Calculations on gaseous BMe3(NMe3)⁺ (doublet, cation of: trimethyl(trimethylamine)boron) with ωB97X-D3(BJ) yield a shortest distance from the central boron atom to a ligand carbon atom of 1.578 Å, a max. central atom-ligand distance d(B-C) of 2.129 Å, a B–N interatomic distance of 1.610 Å, a θ_min(C–B–C) of 97 deg, a largest angle subtended at B by two C atoms of 121 deg and a smallest carbon–boron–nitrogen angle of 105 deg.
Calculations on gaseous BMe2(nBu) with PBE0-D3(BJ) yield a closest B-C separation between the central atom and its ligands of 1.568 Å, a d_max(B-C), center to ligand of 1.571 Å, an IAO atomic charge at the B center of 0.40 e and a QTAIM atomic charge q(B) at the central atom of 2.00 e.
With PBE0-D3(BJ), we obtain for gaseous BMe2(CH2SiMe3) a closest B-C separation between the central atom and its ligands of 1.548 Å, a d_max(B-C), center to ligand of 1.573 Å, an IAO atomic charge at the B center of 0.37 e and a QTAIM atomic charge q(B) at the central atom of 2.00 e.
Calculations on gaseous [BMe2(vinyl)]2 with PBE0-D3(BJ) yield a closest B-C separation between the central atom and its ligands of 1.561 Å, a d_max(B-C), center to ligand of 1.569 Å, an IAO atomic charge at the B center of 0.35 e, a QTAIM atomic charge q(B) at the central atom of 2.02 e and a r(M···M) between the two central atoms of 3.616 Å.